PBEsol at r2SCAN's lattice gives Al on Hf's site next to Si on Hf's site in HfO2 in Pca21 (charge -1, C1 symmetry) a mean distance from Si to 4 O neighbours (for the defect's Si) of 1.674 Å.